Computed values

| compound | case | theory | smallest-magnitude principal value of the ¹⁴N hyperfine tensor [MHz] | intermediate-magnitude principal value of the ¹⁴N hyperfine tensor [MHz] | ¹⁴N hyperfine A-tensor eigenvalue with the largest absolute value [MHz] | core contribution to A_iso(¹⁴N) [MHz] |
|---|---|---|---|---|---|---|
| c-BN | Ni_B center, charge +1, spin 1, about Cs symmetry, nucleus: N with 4 B at 1.55 to 1.57 Å, 3.97 Å from the atom with the most spin, mean of 2 alike | HSE | 1.48 | 1.53 | 3.59 | -0.55 |